Computed values

[r2SCAN] diffusion of the pair of substitutional Al and a vacancy on Si sites along the (110) twin boundary in MnP-type NiSi (remark: not checked against measurements): point-defect segregation energy from bulk NiSi (negative if exothermic) = -0.94 eV